Simulation summary

- Ba4Sr2N3H3 [No. 12]: HSE calculated band gap 2.57 eV
- BaMgAsH [No. 156]: HSE calculated band gap 2.45 eV